{"compound": "ordered AlP₀.₅As₀.₅", "space_group": "Pmc2₁", "system": "under uniaxial strain of +0.5% in the [100] direction", "method": "hybrid DFT (HSE06)", "calculated bandgap energy [eV]": 2.4}
{"compound": "CuGa₃As₂Se₂", "space_group": "P-4m2", "method": "DFT (LDA)", "G_VRH [GPa]": 36.19, "aggregate Young's modulus Y (VRH) [GPa]": 93.68, "c11 [GPa]": 131.4, "c12 [GPa]": 37.09, "c13 [GPa]": 59.87, "c33 [GPa]": 107.0}
{"compound": "Ge₃C₅", "space_group": "P1", "method": "MACE-MPA-0 (machine-learned potential)", "bulk modulus K [GPa]": 99}
{"compound": "YAuOSe", "space_group": "P4/nmm", "method": "hybrid DFT (HSE06)", "volumetric mass density [g/cm3]": 8.687, "mean nearest-neighbour (NN) spacing [Å]": 2.521, "unit-cell parameter a [Å]": 3.926, "unit-cell edge length c [Å]": 9.446, "mean distance d_avg of the 8 nearest atoms from the Au site [Å]": 2.796}
{"compound": "ilmenite-type MnNiO₃", "system": "biaxially strained by -2% in the (0001) plane", "method": "HSE06+BSE", "exciton binding energy (lowest direct state) [eV]": 0.991, "lowest dipole-allowed exciton energy [eV]": 2.612, "index of refraction n at a wavelength of 589 nm accounting for electron-hole attraction": 2.838}
{"compound": "Y₂Pt₃CuAl₂", "space_group": "P3m1", "method": "DFT (r2SCAN)", "atomic volume [A^3/atom]": 18}
{"compound": "NbTaRuC", "space_group": "P-6m2", "method": "DFT (LDA)", "mean density of states in a window of roughly ±0.2 eV centred on EF [states/eV per atom]": 0.577}
{"compound": "Sr₂Pd₃In", "space_group": "R-3m", "method": "hybrid DFT (HSE06)", "bulk modulus K [GPa]": 68}
{"compound": "ordered Hf₀.₅Ti₀.₅Se₁.₅S₀.₅", "space_group": "C2", "method": "rVV10", "G_VRH [GPa]": 22.36, "aggregate Young's modulus Y (VRH) [GPa]": 55.68, "highest zone-center phonon frequency of the computed cell [1/cm]": 305.8, "energy of mixing ΔE_mix (reference states: HfTiS₄ and HfTiSe₄, both in space group C2/c) [meV per atom]": 3.877, "Voigt-Reuss-Hill Poisson ratio ν_VRH": 0.245}
{"compound": "FrAgF₅", "space_group": "C2/m", "system": "biaxially strained by +2% in the (010) plane", "method": "DFT (r2SCAN)", "wavenumber of the lowest-lying optical phonon at the Brillouin zone centre (negative if imaginary) [1/cm]": 39.91}
{"compound": "BaNbB4", "space_group": "Cmmm", "method": "PET-MAD-S 1.6 (machine-learned potential)", "highest zone-center phonon frequency of the computed cell [1/cm]": 727.9}
{"compound": "Cs₂AuCuSe₂", "space_group": "C2/m", "method": "SevenNet-0 (machine-learned potential)", "remark": "without LO-TO splitting", "maximum zone-center phonon frequency (no LO-TO splitting) [1/cm]": 256}